First-principles data

r2SCAN meta-GGA gives PdSnS (Pca21) an electron effective mass m* of 0.19 mₑ.
r2SCAN meta-GGA gives In4AgMg5 (No. 123) a D(EF) of 0.38 per eV per atom.
r2SCAN meta-GGA gives Ga2Ni2ScY (No. 164) a magnitude of the Ga quadrupole coupling constant of 49.1 MHz and a highest ν_NQR(Ga) of 24.5 MHz.
r2SCAN meta-GGA predicts that La2PdAl3 (P63/mmc) has an elastic stiffness C11 of 122 GPa, an elastic stiffness C12 of 42.0 GPa, an elastic stiffness C13 of 63.0 GPa, an elastic stiffness C33 of 129 GPa and an elastic stiffness C44 of 44.7 GPa.
r2SCAN meta-GGA gives Ga2Ag5Mg5 (No. 12) an average net Bader charge per Mg atom of 1.54 e, an average net Bader charge per Ag atom of -1.26 e and an average net Bader charge per Ga atom of -0.71 e.
r²SCAN+rVV10 predicts that AgInSiSe4 (I-4) has an energy separation ΔE to the next valence band of 0.20 eV.
r2SCAN meta-GGA predicts that Bi2PtRh (No. 164) has a worst-axis ρ0λ of 12.3 ×10⁻¹⁶ Ω m².
r²SCAN+rVV10 gives V2CrS6 (No. 13) a heat of formation of -0.94 eV/atom.